Simulation summary

Compound & Symmetry & System & Functional & Remark & Result \\
\hline
MgTlF3 & Pm-3m & Zn substituting for Tl, 1 in 8 & PBEsol & - & net spin moment of the cell 1 μB; largest spin moment on one atom 0.335 μB \\
fluorite calcium difluoride & - & niobium substituting for calcium, 1 in 8 & GAM & - & net spin moment of the cell 1 μB; largest spin moment on one atom 0.781 μB \\
NaSc₂BiO₆ & #146 & neutral sodium on the bismuth site, 40-atom cell & optPBE-vdW & - & net spin moment of the cell 4 μB; largest spin moment on one atom 0.621 μB \\
LiB₆C & #38 & magnesium substituting for lithium, 1 in 8 & r2SCAN+D3(BJ)-ATM & doubtful & net spin moment of the cell 0.235 μB; largest spin moment on one atom 0.021 μB \\
CaGa₂SiN₄ & #121 & neutral silicon vacancy, 32-atom cell & MGGAC & - & net spin moment of the cell 4.004 μB; largest spin moment on one atom 0.620 μB \\
HfZrVS₆ & - & tantalum substituting for vanadium in a sheet, 1 in 4 & MGGAC & - & net spin moment of the cell 4 μB; largest spin moment on one atom 1.336 μB \\
hexagonal mercury monoxide & - & iridium substituting for mercury, 1 in 12 & LDA & - & net spin moment of the cell 1.011 μB; largest spin moment on one atom 0.664 μB \\
ordered PbZr₀.₅Ti₀.₅O₃ & #160 & indium substituting for lead (site 2 of 2), 1 in 8 & WC & - & net spin moment of the cell 1 μB; largest spin moment on one atom 0.504 μB \\
Ga2GeO5 & Pnnm & Be substituting for Ge, 1 in 4 & r²SCAN & - & net spin moment of the cell 2 μB; largest spin moment on one atom 0.734 μB \\
hafnium(IV) oxide & #60 & nitrogen substituting for oxygen, 1 in 16 & r²SCAN & - & net spin moment of the cell 1 μB; largest spin moment on one atom 0.693 μB \\
ordered In₀.₅Ga₀.₅MnO₃ & #146 & lead substituting for gallium, 1 in 4 & LDA & - & net spin moment of the cell 31 μB; largest spin moment on one atom 4.172 μB \\
Ga₉NAs₈ & #157 & neutral interstitial arsenic, 36-atom cell & LDA & doubtful & net spin moment of the cell 0.259 μB; largest spin moment on one atom 0.054 μB \\
indium monoantimonide & #156 & arsenic substituting for indium, 1 in 18 & r2SCAN+rVV10 & - & net spin moment of the cell 0.000 μB; largest spin moment on one atom 0.000 μB \\
MgS2O7 & P-1 & V substituting for S (4-fold site), 1 in 8 & PBEsol & - & net spin moment of the cell 1 μB; largest spin moment on one atom 0.284 μB \\
D019 Ni₃In & - & rhodium substituting for indium, 1 in 6 & BLYP & doubtful & net spin moment of the cell 3.466 μB \\
Ca₃AsClBr₂ & #123 & germanium substituting for arsenic, 1 in 4 & HSE03 & - & net spin moment of the cell 1 μB; largest spin moment on one atom 0.427 μB \\
LiTi₃O₆ & #146 & neutral titanium vacancy (site 2 of 3), 40-atom cell & r2SCAN+rVV10 & - & net spin moment of the cell 0.000 μB; largest spin moment on one atom 0.000 μB \\
CaMnCl6 & - & neutral Cl vacancy in a sheet, 32-atom cell & WC & - & net spin moment of the cell 13 μB; largest spin moment on one atom 3.530 μB \\
RbNbAsO₅Cl & #129 & zirconium substituting for niobium, 1 in 4 & vdW-DF-cx & - & net spin moment of the cell 1 μB; largest spin moment on one atom 0.476 μB \\
MnRh₂In & #225 & lead substituting for indium, 1 in 8 & r2SCAN+rVV10 & not the ground state; doubtful & net spin moment of the cell 37.06 μB \\
SrMg2CrN4 & Pmn21 & O substituting for N (site 1 of 3), 1 in 16 & r²SCAN & - & net spin moment of the cell 1 μB; largest spin moment on one atom 0.837 μB \\
KAgRuCl₆ & #149 & selenium substituting for chlorine, 5.56% Se & r²SCAN & - & net spin moment of the cell 5 μB; largest spin moment on one atom 1.231 μB \\
ScGeSb3Te7 & P3m1 & Si substituting for Sb (site 3 of 3), 1 in 9 & r2SCAN+rVV10 & doubtful: the moment doesn't fit the electron count, so bands are partly filled on this k-mesh & net spin moment of the cell 0.556 μB; largest spin moment on one atom 0.090 μB \\
Ag₂CdSnSe₄ & #121 & bismuth substituting for selenium, 1 in 20 & r²SCAN & doubtful: the moment doesn't fit the electron count, so bands are partly filled on this k-mesh & net spin moment of the cell 0.750 μB; largest spin moment on one atom 0.242 μB \\
beryllium diphosphide & #14 & neutral beryllium on the phosphorus site (site 2 of 4), 24-atom cell & r²SCAN & - & net spin moment of the cell 1 μB; largest spin moment on one atom 0.176 μB \\
PbBi₃Fe₃TiO₁₂ & #1 & neutral lead on the bismuth site (site 2 of 3), 40-atom cell & r²SCAN & not the ground state & net spin moment of the cell 29 μB; largest spin moment on one atom 3.832 μB \\
low cristobalite (silicon(IV) oxide) & - & iridium substituting for silicon, 1 in 8 & AM05 & - & net spin moment of the cell 3 μB; largest spin moment on one atom 1.749 μB \\
K3AuSn4 & Pmmn & neutral Sn vacancy (site 2 of 2), 32-atom cell & PBEsol & doubtful: the moment doesn't fit the electron count, so bands are partly filled on this k-mesh & net spin moment of the cell 0.659 μB; largest spin moment on one atom 0.060 μB \\
BeHgZn₂S₄ & #160 & copper substituting for zinc (site 2 of 2), 1 in 8 & LDA & doubtful: the moment doesn't fit the electron count, so bands are partly filled on this k-mesh & net spin moment of the cell 0.555 μB; largest spin moment on one atom 0.117 μB \\
double perovskite Sr₂GdRuO₆ & - & neutral strontium on the ruthenium site, 40-atom cell & PBEsol & not the ground state & net spin moment of the cell 34 μB; largest spin moment on one atom 6.765 μB \\
In4Ga4SSe7 & Cm & Sn substituting for Ga (site 1 of 4), 1 in 8 & LDA & doubtful & net spin moment of the cell 0.000 μB; largest spin moment on one atom 0.000 μB \\
24R-carborundum & - & gallium substituting for silicon (site 3 of 8), 12.5% Ga & PBEsol & doubtful & net spin moment of the cell 0.149 μB; largest spin moment on one atom 0.073 μB \\